ordered Zn₀.₄Hg₀.₆Te in I4̄m2 by PET-OMAD-S+D3(BJ) (machine-learned potential) => energy of formation -0.14 eV/atom